First-principles data

| crystal | case | method | remark | result |
|---|---|---|---|---|
| amorphous InZnO_x (In/Zn = 5/1) | O atom (bonded to 4 In; 2.70 Å from the defect) at interstitial H (charge -1; as H on metal; nearest metals In at 1.8 Å, In at 2.2 Å, In at 2.8 Å, In at 3.0 Å and In at 3.3 Å) | HSE06 on r2SCAN geometries | such values missed their lab check; a learned potential made the glass; the structure isn't a minimum in HSE06; usually not the lowest form at this charge | ¹⁷O quadrupole coupling C_Q (eQV_zz/h) 1.85 MHz |
| perovskite (BaTiO3)_8 containing 2 Ba-site Nd and 2 Ti-site Al | Cm (No. 8), single SQS cell at zero stress, a ≤ b ≤ c in the pseudocubic setting | r2SCAN+rVV10 | this method missed its lab check; the cell is polar, so this may be a frozen ferroelectric's response | frequency of the soft mode polarized along a 62 cm⁻¹; frequency of the soft mode polarized along b 94 cm⁻¹; soft-mode frequency ωs in the c direction 94 cm⁻¹; relative weight of the soft mode in the phonon part of the permittivity (E ∥ a) 0.54; relative contribution of the soft mode to the lattice dielectric constant along b 0.14; relative contribution of the soft mode to the lattice dielectric constant along c 0.14 |